Simulation summary

Crystal & Symmetry & Case & Method & Remark & Result \\
\hline
BaFe$_2$F$_8$ & C2 & neutral vacant iron site, 33-atom cell & PBEsol & - & mean outward shift of the defect site's first shell of neighbours 0.385 Å; largest shift of a host atom 1.006 Å \\
MgZnO$_2$ & P3m1 & - & HISS & - & volume 11.7 Å³ per atom \\
CTAS (Ca$_3$Al$_3$Si$_2$TaO$_{14}$) & - & germanium substituting for aluminum, 1 in 9 & HSE06 & - & theoretical widest gap near the Fermi level 3.877 eV; theoretical gap between filled and empty levels 1.575 eV; net spin moment of the cell 1 μB; largest spin moment on one atom 0.201 μB \\
Th3P4-type Pa$_3$As$_4$ & - & bismuth substituting for arsenic, 1 in 16 & r2SCAN & - & substitution energy 2.11 eV \\
CoCuAl & P2$_1$/m & - & PBEsol & - & volume 12.0 Å³ per atom \\
HfZr$_2$Zn$_3$ (101) surface & P4/mmm & 12.4 Å film & HSE06 & - & density of states within about 0.2 eV of the Fermi level 0.574 states/eV per atom \\
LaYRuCu & - & (110) film, about 7 Å thick & PBEsol & - & density of states within about 0.2 eV of the Fermi level 0.711 states/eV per atom \\
V$_5$S$_4$ & I4/m & ruthenium substituting for vanadium (7-fold site), 10% Ru & r2SCAN & - & density of states within about 0.4 eV of the Fermi level 0.618 states/eV per atom \\
InBSb$_2$ (11-20) surface & P3m1 & 4.0 Å film & HSE06 & - & theoretical smallest direct gap 1.310 eV \\
Ti$_4$MoSi$_3$ & Cmmm & neutral oxygen interstitial defect, 32-atom cell & r2SCAN & - & density of states within about 0.4 eV of the Fermi level 0.709 states/eV per atom \\
CrAl (001) surface & P4/nmm & 11.6 Å film & LDA & - & density of states within about 0.2 eV of the Fermi level 0.509 states/eV per atom \\
Pd$_7$CuAu & Cm & - & r2SCAN+SOC & - & density of states within about 0.4 eV of the Fermi level 1.291 states/eV per atom \\
Cd3Sn3WO12 & R3 & neutral O vacancy (site 1 of 4), 38-atom cell, from the pure elements & r2SCAN & - & formation energy 2.91 eV \\
Ga$_4$Al$_2$P$_3$As$_3$ & Pm & tin substituting for phosphorus (site 1 of 3), 1 in 6 & LDA & doubtful: it includes the strain energy of another functional's geometry & substitution energy 2.13 eV \\
Ba$_2$Mg$_2$Sb$_2$O & P6$_3$/mmc & neutral vacant oxygen site, 42-atom cell & r2SCAN & - & mean outward shift of the defect site's first shell of neighbours -0.180 Å; largest shift of a host atom 0.204 Å \\
YRh$_2$As$_2$ (100) surface & P4/nmm & 8.3 Å film & MS1 & - & work function 4.10 eV \\
La$_6$YSe$_8$ & I4/mmm & neutral antisite yttrium on the lanthanum sublattice, 30-atom cell & OFR2 & - & density of states within about 0.4 eV of the Fermi level 0.526 states/eV per atom \\
CaInClBr$_2$ (110) surface & Cmcm & 12.2 Å film & HISS & - & theoretical band gap 3.98 eV \\
SrAu$_2$AgAl$_2$ & - & film with its surfaces parallel to the (11-20) planes, about 9 Å thick, with Cd for the outermost Ag & r2SCAN & doubtful & work function 3.91 eV \\
YGaSe$_2$ (11-20) surface & R-3m & 8.1 Å film & HSE06 & - & surface energy 0.59 J/m² \\
NpPd$_5$Al$_2$ & Fmmm & - & PBEsol & - & lattice constant a 5.826 Å; lattice constant b 5.828 Å; lattice constant c 14.73 Å \\
Sc$_2$LiAgHf$_2$Se$_8$ & Imm2 & - & r2SCAN & - & mean electron effective mass 0.44 electron masses \\
PtCl2Br2 & P-1 & Te substituting for Br, 1 in 14 & HISS & doubtful & theoretical widest gap near the Fermi level 1.735 eV \\
HfTiB$_4$ (100) surface & I-4m2 & 4.8 Å film & r2SCAN & - & work function 4.82 eV \\
BiTe$_2$ & C2/m & - & r2SCAN+D3(BJ) & - & lattice constant a 18.34 Å; lattice constant b 4.425 Å; lattice constant c 13.22 Å; density 7.314 g/cm³; mean distance to the nearest neighbour 2.866 Å; β of the conventional cell 128.2 ° \\
BaGaGeH (11-20) surface & P3m1 & 10.8 Å film & HSE06 & - & theoretical smallest direct gap 1.238 eV \\
Y$_3$ScAl$_4$ (110) surface & P4/mmm & 4.9 Å film & HSEsol & - & density of states within about 0.2 eV of the Fermi level 0.559 states/eV per atom \\
Sc$_8$Se & P-62m & - & r2SCAN & - & volume 23.4 Å³ per atom \\
Mg$_3$Y$_2$Au$_4$ & - & film with its surfaces parallel to the (10-10) planes, about 8 Å thick (on the ordered crystal's own axes), with Ag for the outermost Au & PBEsol & - & theoretical band gap 0.00 eV \\
PdAu4In2 & Cmmm & Ag substituting for In, 1 in 8 & PBEsol & - & substitution energy 0.59 eV \\
Au6In2BiSb3 & Pm & - & r2SCAN & - & mean distance from Bi to its 6 nearest neighbours 3.002 Å; mean distance from Sb to its 6 nearest neighbours 2.902 Å \\
PdCo3SiGe3 & Cm & Cu substituting for Pd, 1 in 4 & HSE06 & - & substitution energy 1.05 eV \\